MnLi2GeSe4 [I-42m, #121], spins parallel; r2SCAN50; calculated band gap: 4.7 eV
Nb5W4 [P-3m1]; r2SCAN; density: 13.06 g/cm³; mean distance to the nearest neighbour: 2.750 Å; lattice constant a: 4.589 Å; lattice constant c: 8.365 Å; mean distance from the Nb site to its 8 nearest neighbours: 2.811 Å
ScLuSi2 [Amm2, #38]; PET-OMat-S (machine-learned potential); shear modulus (Hill average): 64.36 GPa; Young's modulus (Hill average): 158.7 GPa; Poisson's ratio (Hill average): 0.233; longitudinal speed of sound in a polycrystal: 5.572 km/s; transverse speed of sound in a polycrystal: 3.288 km/s; elastic Debye temperature: 404.7 K
Ni2PtPd5Co4 [P1, #1], P1 order with 35% unlike pairs; r2SCAN+rVV10 (remark: doubtful: it includes the strain energy of another functional's geometry); energy relative to the P1 order with 40% unlike pairs: -2.045 meV/atom